DFT results

HfTa3Nb2N6 in P3m1, no. 156, neutral Hf antisite on the Ta site (site 3 of 3), supercell size: 48 atoms
functional: r²SCAN
density of states within about 0.4 eV of the Fermi level: 0.214 states/eV per atom

TiPd9Al2 in P4/mmm, no. 123, Pd-site Li (site 3 of 4), on 1 of 36 sublattice sites
functional: HSE
density of states within about 0.4 eV of the Fermi level: 0.369 states/eV per atom